DFT results

| compound | space group | system | method | remark | result |
|---|---|---|---|---|---|
| C54 TiSi2 | Fddd | with a the shortest axis and c the longest | RPBE + Boltzmann transport | the same calculation in r2SCAN missed its lab check | phonon-limited electron mean free path at 295 K along the a axis, calculated as ρλ divided by the phonon-limited resistivity 9.71 nm; electron mean free path λ along b at 295 K, from the ρλ product and the phonon-limited resistivity 9.83 nm; λc at 295 K, electron mean free path from (ρλ)_c/ρph,c 11.0 nm; current-weighted electron MFP along a at 295 K 10.6 nm; current-weighted electron mean free path along the b axis at 295 K 11.1 nm; λe along c (current-weighted, T = 295 K) 12.3 nm |
| aqueous half-reaction [PtCl2(OH)2(H2O)2] + 2 H⁺ + 2 e⁻ ⇌ [PtCl2(H2O)2] + 2 H2O | - | - | PBE0-D3(BJ)/SMD//B3LYP-D4 with 12 explicit outer waters | the method's mean absolute error on like measurements is 0.19 V | E⁰ vs. standard hydrogen electrode 1.12 V |
| gas-phase ion-pair formation e⁻ + Mo(PhEt)(CO)3 → Mo(PhEt)(CO)2⁻ + CO⁺ + e⁻ | - | PhEt: ethylbenzene | r2SCAN-D4//ωB97X-D3(BJ) | not checked against measurements | thermochemical reaction threshold ΔE(0 K) 14.98 eV |
| NiAl | Pm-3m | randomly placed interstitial H atoms, 11.8 per 100 lattice sites, atoms at rest, averaged over directions | r2SCAN + Kubo-Greenwood on PBEsol geometries | not checked against measurements | ρ_res 15.7 uOhm cm; concentration-normalised residual resistivity of the defects 1.3 μΩ cm per % of sites |
| hydroxylated anatase TiO2(001) with 4.7 terminal OH/nm² | - | reaction O-H* + TiCl4 → O-TiCl3* + HCl (first ligand exchange), cell cross-section 1.28 nm² parallel to the surface | r2SCAN+rVV10 | this method missed its lab check on barriers; a more strongly bound state lies off this path; other bonds change too | activation barrier relative to the adsorbed state 0.24 eV; ΔE‡_overall, largest rise from any state to a subsequent one, desorption step included 0.69 eV |
| C at the coincidence interface of Rh(111) with bcc Ta(110) | - | interfacial solute density of one atom per 0.75 nm², 6:5 surface cells in coincidence at 19.5°, tantalum layer strained by -0.4% and -2.4% | DFT (r2SCAN) | not checked against measurements; an idealized interface, with no sites tried inside the Ta; the host has moments that may be an artifact; the conductor would break within itself first | free-surface segregation energy from an interstitial site in bulk Rh (negative if bound) (solute on the Ta fracture surface) -2.20 eV |
| dissociative attachment of a free electron to NbOF3 (gas phase, products NbF3⁻ and O) | - | - | r2SCAN-D4//ωB97X-D3(BJ) | not checked against measurements; a ground state's spin is unsure | thermochemical reaction threshold ΔE(0 K) 7.01 eV |
| isolated neutral Pd–Ir atom pair | - | lowest electronic state found, head-on collision, vs. center-of-mass energy | scalar-relativistic Hartree-Fock | not checked against measurements; lacks spin-orbit coupling, which matters here | r_min(E = 1 eV) 2.142 Å; r_min(E = 3 eV) 1.977 Å; r_min(E = 10 eV) 1.720 Å; r_min(E = 30 eV) 1.469 Å; r_min(E = 100 eV) 1.199 Å |
| amorphous GaZnO_x (Ga/Zn = 5/1) | - | O atom (bonded to 3 Ga; 2.73 Å from the defect) at interstitial H (charge +1; as a hydroxyl; nearest metals Ga at 2.3 Å, Ga at 2.4 Å, Ga at 2.5 Å, Ga at 2.5 Å and Ga at 3.1 Å) | DFT (r2SCAN) | not checked against measurements; a learned potential made the glass; without the cell's charged background, about 0.2 eV higher per unit of positive charge; with the core hole its sign may differ | O 1s binding energy shift in the initial-state approximation, relative to the O mean in the pristine film 0.61 eV; initial-state chemical shift of the O 1s XPS binding energy from the same atom's defect-free value 0.52 eV |
| 4H-SiC | P63mc | interstitial O, 4H polytype, charge -2 | DFT (PBEsol) | - | O–C distance (4th to 6th nearest C atoms) 2.32 Å; bond-stretching force constant k between O and its 4th through 6th closest C atoms 7.7 eV/Å² |
| solid Ga(C13H35N3Si3)Cl (C13H35N3Si3 has SMILES C[Si](C)(C)[N-]CCN(CC[N-][Si](C)(C)C)[Si](C)(C)C) | - | molecular crystal, space group P21/c, 4 formula units per primitive cell, hypothetical packing copied from the Al analogue | PBE0-D4//rev-vdW-DF2 | the same calculation in rev-vdW-DF2 missed its lab check on differences between like compounds | electronic sublimation energy (no vibrational corrections) 121.0 kJ mol⁻¹; enthalpy of sublimation at 298 K, estimated as the static sublimation energy minus 2RT 116.1 kJ mol⁻¹; dispersion component (D4) of the static energy of sublimation 129.0 kJ mol⁻¹ |
| gas-phase ion-pair formation e⁻ + TaCl5(thf) → TaCl4(thf)⁺ + Cl⁻ + e⁻ | - | thf: tetrahydrofuran | B2GP-PLYP-D3(BJ)//ωB97X-D3(BJ) | not checked against measurements | thermochemical reaction threshold ΔE(0 K) 6.61 eV |
| (Be, O)-codoped zb-AlN (Be on 2.08% of cation sites, O on 2.08% of anion sites) | - | stress-free, Al47BeN47O SQS supercell, one configuration | r2SCAN+rVV10 | - | effective coordination number around O 3.1; average length of bonds to O 1.858 Å |
| a-SiO2 with 4.1 surface OH sites per nm² | - | loss peak (mostly the O-H stretch of OH bonded to Si; the higher in wavenumber of 2 such) in the infrared difference spectrum (after less before, reacting groups only, field normal to the surface, 20 cm-1 line width) of the step O-H* + SiHCl3 → O-SiHCl2* + HCl, cell covering 1.5 square nanometres | r2SCAN+rVV10 | such values missed their lab check in r2SCAN+rVV10; one small patch, and a learned potential made the glass; the product may have lower forms | ν̃_harm 3861 1/cm |
| w-GaN(0001) capacitor (Cr(110) electrodes, shorted, V = 0) | - | 8 cation planes thick, bcc Cr strained to fit the film, single domain | r2SCAN+rVV10 | not checked against measurements | mean out-of-plane polar shift between the cation and anion sublattices in the bulk 0.64 Å |
| AsGaIn≡As• defect near the interface of Al2O3 on As-ended In0.5Ga0.5As(001) | - | 0.9 Å below the upper Al2O3/As-terminated In0.5Ga0.5As(001) interface (interface 1), in the In0.5Ga0.5As | HISS | one site in one model; shallow levels aren't counted; the carrier is trapped on other atoms nearby | charge state with minimum formation energy at the In0.5Ga0.5As VBM 0.00 e; stable charge state for the Fermi level at the In0.5Ga0.5As conduction band minimum -1 e |
| a-InGaZnO4 (cooling rate 3 K/ps) | - | Ga atom (neighbours O at 1.88, 1.90, 1.92, 2.06 and 2.19 Å; nearest metal In at 2.95 Å; 3.43 Å from the defect) at an O vacancy (charge +2; the missing O was bonded to 2 In and 2 Ga; nearest metals Ga at 2.0 Å, Ga at 2.3 Å, In at 2.5 Å, In at 2.5 Å and Ga at 3.0 Å) | r2SCAN ΔSCF | not checked against measurements; a learned potential made the glass; without the cell's charged background, about 0.2 eV higher per unit of positive charge | core-electron binding energy shift ΔCEBE of Ga 2p from the Ga mean in the defect-free film 0.68 eV |
| individual S atom on a defect-free, free-standing trigonal prismatic (1H) WS2 monolayer | - | at the TS for diffusion through the layer | HSE06-D3(BJ) on r2SCAN+rVV10 geometries | bonds of the sheet break open; the guest pulls one of the sheet's atoms from its place; changing places with one of the sheet's atoms may be far easier; changing places with one of the sheet's atoms is probably far easier | calculated Eg at Γ (81-atom periodic sheet) 1.51 eV |
| β-Si3N4(0001) with 6.0 NH2 and 6.0 NH per nm² | - | surface N atom (bonded to 2 H and Si, and to Hf of the adsorbate; 0.2 Å above the adsorbate-free surface's top heavy atom) beside the adsorbed product of the step N-H* + Hf(OtBu)4 → N-Hf(OtBu)3* + tBuOH, coverage 0.67 per nm² | PBEsol ΔSCF on r2SCAN+rVV10 geometries | its lab check passed, but had no case like this; the product may have lower forms | N 1s binding energy (referenced to the vacuum level of the adsorbate-free surface, calibrated to one measured line) 402.61 eV; N 1s BE shift from the substrate signal 2.06 eV |
| 4H-SiC (P63mc) with Sb on 2.78% of the C sites (1.3×10²¹ cm⁻³) | - | periodic array of neutral dopants, site beside 4 Si (hexagonal), at the undoped r2SCAN lattice, site symmetry 3m, no spin-orbit coupling | DFT (r2SCAN) | not checked against measurements; another form is close in energy, and other methods may prefer it; the valence band edge is ill-defined | calculated in-gap impurity band centroid above the valence band edge 0.36 eV; calculated minimum energy E_min of the impurity-derived gap states (vs. VBM) -0.01 eV; calculated maximum energy of the in-gap impurity band (IB), referenced to Ev 0.64 eV; filling factor of the impurity band within the energy gap 100 %; fraction of the in-gap impurity band localized on Sb 32 %; proportion of the impurity-induced gap states on the antimony atom's nearest neighbours 13 % |
| AlN | F-43m | CTB on (111), twin related by rotation about the plane normal, not by reflection | PBEsol on r2SCAN geometries | - | change in electron potential energy across the fault in the direction of the cation face 0.240 eV |
| AlH3F* dissociation to AlH2F* + H* at the (0001) surface of ruthenium | - | - | harmonic transition-state theory on optB88-vdW//rev-vdW-DF2 | the same calculation in rev-vdW-DF2 missed its lab check on barriers | decadic logarithm of the forward rate coefficient in s⁻¹ at 200 °C 12.7; decadic logarithm of the forward rate coefficient in s⁻¹ at 300 °C 12.8; decadic logarithm of the forward rate coefficient in s⁻¹ at 400 °C 13.0; log10 of the reverse reaction rate per site in s⁻¹ at unit coverages and 300 °C 12.9 |
| S substituting for Al at the coincidence interface of NiAl(110) with Ta-terminated WC-type TaN(0001) | - | substituting for Al 0.8 Å from the interface plane, one solute atom per 1.51 nm², matched at 13:20 surface cells, rotated by 16.1°, TaN strained by 1.5% and -0.6% | DFT (r2SCAN) | not checked against measurements; an idealized interface, with no sites tried inside the TaN | solute binding energy relative to a substitutional site in bulk NiAl, negative if bound -1.80 eV |
| bare (100)-oriented germanium surface with asymmetric dimers in a primitive (2×2) pattern | - | C atom (bonded to H and 2 C; one of 5 alike) of intact adsorbed aniline, coverage = 0.78/nm2 | r2SCAN ΔSCF on r2SCAN+rVV10 geometries | not checked against measurements | initial-state part of the C 1s shift (relative to C bonded to H and 2 C in gaseous aniline, 1.39 and 1.39 Å from its heavy neighbours) 1.60 eV |
| interstitial H in amorphous In-Ga-O with an In/Ga atomic ratio of 3/1 | - | - | DFT (r2SCAN) | a learned potential made the glass; not checked against measurements; the RPA puts such levels lower in energy; some of its traps are shallow in r2SCAN, and may ionise in a larger cell | σ of ε(+1/-1) over sites 0.23 eV; transition energy E(+1/-1), standard deviation over sites, after any downhill jump in each charge state 0.18 eV; standard deviation across defect sites of the +1/-1 thermodynamic transition level (non-hydride configurations excluded at charge -1) 0.19 eV |
| OH-covered Cu2O(100) (5.6 bridging OH per nm²), a model for native Cu oxide | - | reaction Ru(EtCp)2 → C14H17Ru* + H* (by C-H scission, and then H2O leaves to the gas; Ru(EtCp)2 = bis(ethylcyclopentadienyl)ruthenium) at a full inhibitor layer of aniline (bound by aniline + OH* → C6H6N* + H2O; 4.2 per nm²), less one molecule per cell,, cell footprint 1.43 nm² | rev-vdW-DF2//r2SCAN+rVV10 | not checked against measurements; an unconfirmed saddle | transition-state energy relative to the separated reactants 0.83 eV; activation energy from the adsorbed state 1.52 eV; shift of the transition-state energy by the inhibitor, inhibited less uninhibited surface, each at its best site 0.13 eV |
| carbon as an interstitial impurity at the asymmetric 35.4° Σ27 boundary (1 -4 1)∥(-11 -4 5) of bcc tungsten | - | MLIP stability rank 41/77 (rank 1 most stable), solute coverage 0.78 atoms/nm² | LAK + Landauer transport | the same calculation in r2SCAN missed its lab check on pure metals' clean boundaries | ΔγGB (specific resistance change from the clean GB) 0.134 fΩ m²; specific resistance 1.79 fΩ m²; electron reflection coefficient R (mean), (1 -4 1) side incidence 58.1 %; electron reflection coefficient R (mean), (-11 -4 5) side incidence 56.5 %; Landauer conductance per unit cross-sectional area 0.3200 ×10¹⁵ S/m² |
| AlAs | F-43m | under [111] uniaxial tensile stress | DFT (r2SCAN) | - | lateral strain ε_lat parallel to [1-10] at 15% axial extension -1.7 %; lateral strain ε_lat parallel to [1-10] at 17.5% axial extension -1.7 %; lateral strain ε_lat parallel to [1-10] at 18.8% axial extension -1.7 %; lateral strain ε_lat parallel to [1-10] at 20% axial extension -1.7 % |
| gas-phase oxidative addition Ru(CH3)Cp(CO) + HI → RuH(CH3)CpI(CO) | - | - | PBE0-D3(BJ)//ωB97X-D3(BJ) | the same calculation in ωB97M-V missed its lab check on transition metals' reaction enthalpies | ΔH of reaction at 298 K -147.3 kJ mol⁻¹ |
| loss of one H atom from adsorbed AlH(CH3)2Cl to the Al/Ir-terminated IrAl(110) surface, leaving Al(CH3)2Cl* and H* | - | - | r2SCAN+rVV10//rev-vdW-DF2 | the same calculation in rev-vdW-DF2 missed its lab check; a bond is so stretched that an adsorbate may be little more than its pieces | transition-state energy relative to the adsorbed reactant 0.15 eV |
| decomposition of surface-bound BHOC(CH3)(CHC(CH3)(O)) to adsorbed acetylacetonate and adsorbed BH on rhodium (211) | - | acac: acetylacetonate | optB88-vdW//rev-vdW-DF2 | the same calculation in rev-vdW-DF2 missed its lab check; a bond is so stretched that an adsorbate may be little more than its pieces; further bonds break past the saddle | transition-state energy relative to the adsorbed reactant 0.56 eV |
| amorphous multicomponent oxide with In, Ga and Zn cations in a mole ratio of 1:2:1 | - | O atom (bonded to 2 Ga; to 3 Ga without the defect; 3.10 Å from the defect) at an O vacancy (charge +2; the missing O was bonded to 2 Ga and 1 Zn; nearest metals Zn at 2.1 Å, Ga at 2.7 Å, Ga at 2.9 Å, Ga at 3.3 Å and Ga at 3.3 Å) | LAK on r2SCAN geometries | such values missed their lab check; a learned potential made the glass; includes a lasting rearrangement of the glass | ¹⁷O C_Q -4.21 MHz |